monoclinic TiAgOF3 (Pc); HSE06; calculated band gap 3.6 eV
orthorhombic ordered Sn0.5Ge0.5F2 (C2221); r2SCAN+rVV10; calculated band gap 3.9 eV
Na3NbS4 (I-43m); HSE06; calculated band gap 2.7 eV
N-phase sodium niobate; GW (G0W0@r2SCAN); calculated band gap 4.6 eV; vs observed: NaNbO3 (orthorhombic perovskite, Pbcm): band gap = 3.45 eV
orthorhombic platinum tetrafluoride (Fdd2); r2SCAN+rVV10; calculated band gap 1.9 eV
hexagonal ordered W0.5Mo0.5Te2 (P-6m2); HSE06+D3; calculated band gap 1.2 eV
monoclinic TaScS4 (P2/m); optB86b-vdW; calculated band gap 0.0 eV
monoclinic HF4NO (P21); HSE06; calculated band gap 8.0 eV
RaGa2Te4 (I422); G0W0 with spin-orbit coupling; calculated band gap 1.4 eV
cubic IrLa2As (Fm-3m); optB86b-vdW; calculated band gap 0.0 eV
monoclinic KBiC2O6 (C2/c); HSE06; calculated band gap 5.6 eV
tetragonal GaInZnTe4 (I-4); r2SCAN+rVV10; calculated band gap 1.0 eV
NaAcS2 (P3m1); HSE06; calculated band gap 3.6 eV
trigonal Ag2BaS2 (P-3m1); r2SCAN; calculated band gap 1.4 eV
monoclinic Hf2Sc3KCs2S10 (Cm); HSE06; calculated band gap 2.6 eV
InF (Pbcm); HSE06; calculated band gap 1.2 eV